Calculated properties

| Crystal | Space group | Functional | Result |
|---|---|---|---|
| L1₁-ordered CuPt | - | r²SCAN | density of states within about 0.2 eV of the Fermi level 0.388 states/eV per atom; mean Fermi velocity 8.031 10⁵ m/s; energy relative to the P3m1 structure -66.85 meV/atom |
| CaCoCrO$_{4}$ | Pnma | PBE+U | largest spin moment on one atom 2.940 μB |